Computed values

According to r²SCAN with spin-orbit coupling, ΔSCF scaled to measurement, Mg2SiO4 [Cmc2_1] has a Sb³⁺ A-band absorption energy of 3.50 eV and a Sb³⁺ emission energy of 2.28 eV.

At the PBEsol level, NiAs-type TiSb(20-23) surface shows an E_vac − E_F of 4.2 eV.